According to RPBE, Y₂O₃ (Ia3̄, No. 206) (C-type structure, uniaxial tensile stress along [110]) has a true tensile stress σ at ε = 1% of 1.59 GPa, a true tensile stress σ at ε = 2.5% of 3.84 GPa, a true tensile stress σ at ε = 5% of 7.26 GPa, a true tensile stress σ at ε = 7.5% of 10.2 GPa, a true tensile stress σ at ε = 10% of 12.6 GPa and a true tensile stress σ at ε = 12.5% of 14.4 GPa.
According to r2SCAN, ZrB₂ (P6/mmm, No. 191) (AlB₂-type crystal, [21̄1̄0] tensile test, cell otherwise free to relax) (remark: past the first instability in r2SCAN) has a true tensile stress σ at ε = 12.5% of 46.5 GPa, a true tensile stress σ at ε = 15% of 51.5 GPa, a true tensile stress σ at ε = 17.5% of 55.1 GPa, a true tensile stress σ at ε = 20% of 57.7 GPa, a true tensile stress σ at ε = 22.5% of 59.1 GPa and a true tensile stress σ at ε = 25% of 59.7 GPa.
At the PBEsol level, SrF₂ (Fm3̄m, No. 225) (fluorite structure, uniaxial tension along [100], all other stress components relaxed) (remark: past the first instability in r2SCAN) shows a true tensile stress σ at ε = 47.5% of 34.0 GPa, a true tensile stress σ at ε = 50% of 34.1 GPa, a true tensile stress σ at ε = 52.5% of 34.0 GPa, a true tensile stress σ at ε = 55% of 33.8 GPa and a true tensile stress σ at ε = 57.5% of 33.3 GPa.
At the r2SCAN level, an ordered alloy with Ti on 1 of 16 W sites in W (Im-3m) (neutral W15Ti cell of symmetry Pm-3m, in tension along [100], other stresses relaxed) shows a true tensile stress σ at ε = 15% of 33.3 GPa, a true tensile stress σ at ε = 16.4% of 33.5 GPa, a true tensile stress σ at ε = 17.5% of 33.4 GPa, a true tensile stress σ at ε = 18.8% of 32.8 GPa and a true tensile stress σ at ε = 20% of 31.7 GPa.
At the PBEsol level, WC (P6̄m2, No. 187) (WC-type crystal, [0001] tensile test, cell otherwise free to relax) (remark: past the first instability in r2SCAN) shows a true tensile stress σ at ε = 15% of 91.4 GPa, a true tensile stress σ at ε = 17.5% of 99.0 GPa, a true tensile stress σ at ε = 20% of 104.1 GPa, a true tensile stress σ at ε = 22.5% of 107.0 GPa, a true tensile stress σ at ε = 25% of 108.6 GPa and a true tensile stress σ at ε = 27.5% of 109.5 GPa.
At the PBEsol level, Co (Fm-3m) (in tension along [100], other stresses relaxed) shows a true tensile stress σ at ε = 1% of 2.04 GPa, a true tensile stress σ at ε = 2.5% of 5.12 GPa, a true tensile stress σ at ε = 5% of 9.89 GPa, a true tensile stress σ at ε = 7.5% of 14.5 GPa, a true tensile stress σ at ε = 10% of 19.4 GPa and a true tensile stress σ at ε = 12.5% of 24.5 GPa.
At the r2SCAN level, an ordered alloy with As on 1 of 16 Ru sites in Ru (P63/mmc) (neutral Ru15As cell of symmetry P-6m2, in tension along [0001], other stresses relaxed) (remark: run without spin, though a magnetic state lies lower at the highest stress) shows a true tensile stress σ at ε = 1% of 4.73 GPa, a true tensile stress σ at ε = 2.5% of 11.3 GPa, a true tensile stress σ at ε = 5% of 20.8 GPa, a true tensile stress σ at ε = 7.5% of 28.4 GPa, a true tensile stress σ at ε = 8.8% of 31.2 GPa and a true tensile stress σ at ε = 10% of 33.2 GPa.
According to r2SCAN, ZrN (Fm3̄m, No. 225) ([100] tensile test at a constant confining pressure of 8 GPa, other stresses relaxed, stress and strain measured from the hydrostatically compressed state) has a true tensile stress σ at ε = 1% of 5.40 GPa, a true tensile stress σ at ε = 2.5% of 12.6 GPa, a true tensile stress σ at ε = 5% of 22.2 GPa and a true tensile stress σ at ε = 7.5% of 29.2 GPa.